First-principles data

| Formula | Space group | System | Theory | min. optical phonon freq. at Γ (imag. as negative) [1/cm] |
|---|---|---|---|---|
| ZnO | P42/mnm | +0.5% biaxial strain in the (001) plane | PBE | 58.06 |
| cubic CoCuIr4O8 | F-43m, #216 | - | MACE-MPA-0 (machine-learned potential) | 64.19 |